DFT results

GFN1-xTB (tight binding) gives NbWS$_{2}$Se$_{2}$ [P3m1, No. 156] a lowest zone-center optical phonon frequency (negative if imaginary) of 14.59 1/cm.
rev-vdW-DF2 gives AlPS$_{4}$ [I222, No. 23] (+2.4% biaxial strain in the (001) plane) a lowest zone-center optical phonon frequency (negative if imaginary) of 75.28 1/cm.
PET-OMat-S (machine-learned potential) predicts that a 2D form of Bi$_{2}$S$_{3}$ has a lowest zone-center optical phonon frequency (negative if imaginary) of 37.95 1/cm.
SevenNet-l3i5+D3(BJ) (machine-learned potential) predicts that CaZrO$_{3}$ [P3m1, No. 156] has a lowest zone-center optical phonon frequency (negative if imaginary) of 160.2 1/cm.
PET-OMAD-S (machine-learned potential) predicts that GaAl$_{2}$Sb$_{2}$As [P3m1, No. 156] has a lowest zone-center optical phonon frequency (negative if imaginary) of 41.67 1/cm.
PET-OMat-S (machine-learned potential) predicts that MnFeCo$_{3}$Pt$_{3}$ [Pmmm, No. 47] has a lowest zone-center optical phonon frequency (negative if imaginary) of 102.9 1/cm.
DFT-PBE predicts that cubic ZnTe (+1.5% biaxial strain in the (110) plane) has a lowest zone-center optical phonon frequency (negative if imaginary) of 160.8 1/cm.
MACE-MPA-0 (machine-learned potential) predicts that PtCoNi2Si4 [Pm] has a lowest zone-center optical phonon frequency (negative if imaginary) of 96.44 1/cm.
PET-MAD-S 1.6 (machine-learned potential) gives a sheet of SnGeO4 (+1.6% uniaxial strain along a shortest lattice vector, other dimensions held) a lowest zone-center optical phonon frequency (negative if imaginary) of 126.9 1/cm.
DFT-PBEsol predicts that PtS [P42/mmc] (+3.6% shear strain between [110] and [001]) has a lowest zone-center optical phonon frequency (negative if imaginary) of 106.9 1/cm.
PET-OMat-S (machine-learned potential) gives LiScSTe [Pmm2, No. 25] a lowest zone-center optical phonon frequency (negative if imaginary) of 74.82 1/cm.
DFT-r2SCAN gives Mg$_{3}$ZnO$_{4}$ [Pm$\bar{3}$m, No. 221] (+1.5% shear strain between [001] and [110]) a lowest zone-center optical phonon frequency (negative if imaginary) of 190.2 1/cm, a one-third of the trace of the high-frequency dielectric tensor of 3.435 and a directionally averaged long-wavelength refractive index of 1.853.
DFT-PBEsol gives Pb$_{2}$ZrTiO$_{6}$ [P4mm, No. 99] (+2.4% biaxial strain in the (001) plane, other dimensions held) a lowest zone-center optical phonon frequency (negative if imaginary) of -136.3 1/cm.
SevenNet-l3i5 (machine-learned potential) predicts that LiFeMn$_{2}$O$_{6}$ [R3, No. 146] has a lowest zone-center optical phonon frequency (negative if imaginary) of 207.5 1/cm.
Stillinger-Weber (force field) predicts that Zn2SSe [P63mc] (+1% biaxial strain in the (0001) plane) has a lowest zone-center optical phonon frequency (negative if imaginary) of 60.72 1/cm.
DFT-PBE predicts that cubic NaTaO3 [Pm-3m] (+1.5% uniaxial strain along [001]) has a lowest zone-center optical phonon frequency (negative if imaginary) of -137.0 1/cm.
revPBE predicts that α-Ti has a lowest zone-center optical phonon frequency (negative if imaginary) of 128.9 1/cm.
EAM (force field) predicts that Fe$_{5}$CoNi$_{4}$ [C2/m, No. 12] has a lowest zone-center optical phonon frequency (negative if imaginary) of 91.42 1/cm.
PET-MAD-S 1.6 (machine-learned potential) gives β-Sn a lowest zone-center optical phonon frequency (negative if imaginary) of 40.10 1/cm.
DFT-PBE gives Ga$_{3}$As$_{2}$Bi [I$\bar{4}$m2, No. 119] a lowest zone-center optical phonon frequency (negative if imaginary) of 40.88 1/cm.
PET-OMAD-S (machine-learned potential) predicts that a 2D form of GeP has a lowest zone-center optical phonon frequency (negative if imaginary) of 59.12 1/cm.
DFT-r2SCAN gives cubic NaMgF$_{3}$ (remark: doubtful: two programs disagree under PBEsol) a lowest zone-center optical phonon frequency (negative if imaginary) of -47.15 1/cm.
SevenNet-0 (machine-learned potential) predicts that In$_{5}$P$_{2}$As$_{3}$ [R3m, No. 160] has a lowest zone-center optical phonon frequency (negative if imaginary) of 30.91 1/cm.
Tersoff (force field) predicts that GeSi$_{3}$ [R3m, No. 160] (-3% biaxial strain in the (0001) plane) has a lowest zone-center optical phonon frequency (negative if imaginary) of 151.3 1/cm.
DFT-PBEsol predicts that Na$_{2}$AgI$_{3}$ [P$\bar{3}$m1, No. 164] (+0.8% biaxial strain in the (0001) plane) has a lowest zone-center optical phonon frequency (negative if imaginary) of 40.26 1/cm.
PET-OMAD-S (machine-learned potential) gives Ba$_{2}$ZrS$_{4}$ [I4/mmm, No. 139] (-1% biaxial strain in the (001) plane) a lowest zone-center optical phonon frequency (negative if imaginary) of 56.08 1/cm.
DFT-PBEsol predicts that Al$_{3}$As$_{2}$Sb [Imm2, No. 44] (-2% biaxial strain in the (001) plane) has a lowest zone-center optical phonon frequency (negative if imaginary) of 66.53 1/cm.
DFT-r2SCAN predicts that fluorite-type MgF2 [Fm-3m] has a lowest zone-center optical phonon frequency (negative if imaginary) of 256.6 1/cm, a one-third of the trace of the high-frequency dielectric tensor of 2.061, a directionally averaged long-wavelength refractive index of 1.435 and an optical birefringence (extraordinary minus ordinary) of 0.000. Measurements on MgF2 (P42/mnm) find a refractive index of 1.38 (approximate) and a size of the birefringence of 0.012 (single crystal, at 589.3 nm). Measurements on MgF2 (rutile, P42/mnm) find an electronic permittivity of 1.9.
PET-OMat-S (machine-learned potential) predicts that Y$_{2}$Mg$_{3}$Cd$_{5}$ [Amm2, No. 38] has a lowest zone-center optical phonon frequency (negative if imaginary) of -34.88 1/cm.
rigid-ion Morse (force field) gives MgZnO2 [P-6m2] (+1.6% uniaxial strain along [0001], other dimensions held) a lowest zone-center optical phonon frequency (negative if imaginary) of 211.9 1/cm.
DFT-PBEsol predicts that CdHgSe$_{2}$ [P$\bar{4}$m2, No. 115] has a lowest zone-center optical phonon frequency (negative if imaginary) of 26.14 1/cm.
PET-OMat-S (machine-learned potential) predicts that PbHgTe$_{2}$ [R$\bar{3}$m, No. 166] has a lowest zone-center optical phonon frequency (negative if imaginary) of 26.49 1/cm.